Computed values

Crystal & System & Functional & Remark & Result \\
\hline
Ru(0001), with a quarter layer of O in hcp hollows (2×2) & C atom (in C7H9; bonded to 3 H and C) of the adsorbed product of the step Ru(EtCp)2 → Ru(EtCp)* + EtCp*, coverage 0.99 per nm² & r²SCAN+rVV10 & the product may have lower forms & d_C-H 1.09 angstrom; bond length d(C-C) 1.53 angstrom; Δz above the uppermost heavy atom of the adsorbate-free surface 3.2 angstrom \\
Si-terminated bare CoSi2(111) surface (outermost trilayer Si-Co-Si) & C atom (bonded to 3 H and Si; one of 3 alike) of intact adsorbed SiMe3(OH), surface coverage 0.91 nm⁻² & r²SCAN+rVV10 & - & d_C-H 1.09 angstrom; d_C-Si 1.85 angstrom; Δz above the uppermost heavy atom of the adsorbate-free surface 3.5 angstrom \\
4H-SiC(0001) slab with one H atom bonded to each top-layer Si atom & C atom (in CHF2; bonded to H and 2 F, and to Si of the surface) of reacted CF2 (turned into CHF2 (with H from the slab, on Si)), surface coverage 1.02 nm⁻² & r²SCAN+rVV10 & other products may be lower & d_C-H 1.10 angstrom; d_C-F 1.38 angstrom; adsorbate–substrate bond distance d(C–Si) 1.94 angstrom; Δz above the uppermost heavy atom of the adsorbate-free surface 2.0 angstrom \\
bare Ir(111) & C atom (bonded to H and 2 C, and to Ir of the surface; C-C 1.44 to 1.45 Å, C-surface Ir 2.34 Å) of intact adsorbed CoCp2, coverage 0.98 per nm² & r²SCAN+rVV10 & partly dissociated, with a bond stretched by over 18% & d_C-H 1.08 angstrom; Δz above the uppermost heavy atom of the adsorbate-free surface 2.5 angstrom \\
bare C54-TiSi2(001) & C atom (bonded to H and 2 C, and to Ti of the surface; one of 2 alike) of intact adsorbed thiophene, coverage 0.64 per nm² & r²SCAN+rVV10 & the thin slab distorts; the surface is metastable, as it has a lower form & d_C-H 1.08 angstrom; d_min(C–C) 1.36 angstrom; largest bond length d(C–C) 1.49 angstrom; adsorbate–substrate bond distance d(C–Ti) 2.66 angstrom; Δz above the uppermost heavy atom of the adsorbate-free surface 2.4 angstrom \\
clean Mo(110) surface & C atom (bonded to 2 H and 2 C; C-C 1.52 Å) of intact adsorbed BuNH2, surface coverage 0.89 nm⁻² & r²SCAN+rVV10 & - & d_C-H 1.10 angstrom; Δz above the uppermost heavy atom of the adsorbate-free surface 3.8 angstrom \\
α-cristobalite SiO2(101) with 4.9 single silanols per nm² & C atom (in C3H7Cl2Si; bonded to 2 H, C and Si) of the adsorbed product of the step O-H* + Si(nPr)Cl3 → O-Si(nPr)Cl2* + HCl, coverage 0.61 per nm² & r²SCAN+rVV10 & the product may have lower forms & d_C-H 1.10 angstrom; bond length d(C-C) 1.54 angstrom; d_C-Si 1.84 angstrom; Δz above the uppermost heavy atom of the adsorbate-free surface 1.9 angstrom \\
bare a-InGaZnO4 & C atom (bonded to H and 2 C) of intact adsorbed hexafluoroacetylacetone (enol), surface coverage 0.86 nm⁻² & r²SCAN+rVV10 & one small patch, and a learned potential made the glass; at best metastable, as a reacted form is lower; a bond of the surface opens & d_C-H 1.08 angstrom; d_min(C–C) 1.34 angstrom; largest bond length d(C–C) 1.50 angstrom; Δz above the uppermost heavy atom of the adsorbate-free surface 1.4 angstrom \\
Si(111) surface with each outermost Si atom capped by one Cl atom & C atom (in C2H6In; bonded to 3 H and In; one of 2 alike) of reacted InMe3 (split into C2H6ClIn (with Cl from the slab, with no bond to the surface) and CH3 (on Si)), surface coverage 0.87 nm⁻² & r²SCAN+rVV10 & other products may be lower & d_C-H 1.09 angstrom; d_C-In 2.14 angstrom; Δz above the uppermost heavy atom of the adsorbate-free surface 2.9 angstrom \\
adsorbate-free β-Si3N4(0001) & C atom (in C3H8Si; bonded to 3 H and Si; one of 2 alike) of reacted SiMe3Cl (split into C3H8Si (on N and Si), H (on N) and Cl (on Si)), surface coverage 0.67 nm⁻² & r²SCAN+rVV10 & the surface is metastable, as it has a lower form; other products may be lower & d_C-H 1.09 angstrom; d_C-Si 1.87 angstrom; Δz above the uppermost heavy atom of the adsorbate-free surface 3.0 angstrom \\
clean Rh(111) surface & C atom (in C4H10AlO; bonded to 3 H and Al) of reacted AlMe2(OiPr) (split into C4H10AlO (on Rh) and CH3 (on Rh)), surface coverage 1.01 nm⁻² & r²SCAN+rVV10 & other products may be lower & d_C-H 1.09 angstrom; d_C-Al 1.96 angstrom; Δz above the uppermost heavy atom of the adsorbate-free surface 3.8 angstrom \\
gaseous ethanethiol (EtSH) & C atom (bonded to 2 H, C and S), isolated molecule & r²SCAN+rVV10 & - & d_C-H 1.09 angstrom; bond length d(C-C) 1.52 angstrom; d_C-S 1.82 angstrom \\